Cs2RbTaS2Se2 (Cmm2, #35) by HSE06 -> calculated band gap 3.41 eV
TlGaF6 (R-3, #148) by PBEsol -> conduction-band effective mass 0.55 m_0
Ta2CoIrSi2 (P-4m2, #115) by PBEsol -> lowest zone-centre optic mode frequency (negative when imaginary) 82.93 cm^-1
V3Pt4 (I4/mmm, #139) by r2SCAN -> D(E) averaged from about 0.2 eV below to about 0.2 eV above EF 0.880 states/eV per atom
Ir2AgCu3Al2 (R3m, #160), biaxially strained by +2% in the (0001) plane, cell otherwise fixed by optB88-vdW -> D(E) averaged from about 0.2 eV below to about 0.2 eV above EF 0.436 states/eV per atom
FeRh4ZnCd2 (P4/mmm, #123) by r2SCAN (remark: not the ground state; without LO-TO splitting) -> ω_max(Γ) 235 cm^-1
ordered HfSe1.75Te0.25 (P3m1, #156) by vdW-DF-cx -> D(E) averaged from about 0.4 eV below to about 0.4 eV above EF 0.190 states/eV per atom
NbB2 (R-3m, #166) by OFR2 (remark: doubtful: it includes the strain energy of another functional's geometry) -> heat of formation -0.67 eV per atom [experiment: NbB2 (P6/mmm): formation enthalpy = -0.8678 eV/atom (298 K)]
chalcopyrite CuAlSe2, +3% biaxial strain parallel to (100) by MACE-MPA-0 (machine-learned potential) -> ΔE vs. the undeformed cell 8.755 meV atom⁻¹, avg. in-plane stress (+ = tension) 2.010 GPa
MnRhCoAl (P42/mmc) by LDA -> D(E) averaged from about 0.4 eV below to about 0.4 eV above EF 0.517 states/eV per atom, near-EF spin polarization 57.76 %, maximum atom-resolved spin moment 2.917 Bohr magnetons, E − E(F-43m ordering) 16.83 meV atom⁻¹
V3MoC4 (I4/mmm) by PBEsol -> cell volume per atom 9.1 A^3/atom
YNi2Ga (P63/mmc) by PET-OMat-S (machine-learned potential) -> cell volume per atom 16.4 A^3/atom